SrScCu10 [Pmmm]; DFT (r2SCAN); Fermi-level DOS projected onto Sr 4d orbitals (per eV per Sr atom): 0.60; Fermi-level DOS projected onto Sc 3d orbitals (per eV per Sc atom): 1.25; Fermi-level DOS projected onto Cu 3d orbitals (per eV per Cu atom): 0.13
V2NiPd8 [C2/m, monoclinic]; DFT (r2SCAN); Fermi-level DOS projected onto V 3d orbitals (per eV per V atom): 1.24; Fermi-level DOS projected onto Ni 3d orbitals (per eV per Ni atom): 0.82; Fermi-level DOS projected onto Pd 4d orbitals (per eV per Pd atom): 0.36
Ba7Ca5 [C2/m, monoclinic]; DFT (r2SCAN); Fermi-level DOS projected onto Ba 5d orbitals (per eV per Ba atom): 0.86; Fermi-level DOS projected onto Ca 3d orbitals (per eV per Ca atom): 0.42
Ca2Pd6InB [C2/m, monoclinic]; DFT (r2SCAN); Fermi-level DOS projected onto Ca 3d orbitals (per eV per Ca atom): 0.20; Fermi-level DOS projected onto Pd 4d orbitals (per eV per Pd atom): 0.14; Fermi-level DOS projected onto In 5s orbitals (per eV per In atom): 0.043; Fermi-level DOS projected onto In 5p orbitals (per eV per In atom): 0.55; Fermi-level DOS projected onto B 2p orbitals (per eV per B atom): 0.49